Calculated properties

thermal ALD of Mo on Mo(110) using MoO2Br2 and SiH4, doses: 10 Pa for 2 s then 100 Pa for 10 s, with 5 s purges by a mean-field microkinetic model on rev-vdW-DF2 (worse than guessing on published processes) (remark: this model missed its lab check; saturation is unsure, as dense layers rebuild the surface; no growth of Mo, with solid Si favoured; that may be false, as this functional puts deposition too far uphill) -> net Mo GPC at 100 °C 0.00 atoms/nm², net Mo GPC at 200 °C 0.00 atoms/nm², net Mo GPC at 300 °C 0.00 atoms/nm², net Mo GPC at 400 °C 0.00 atoms/nm²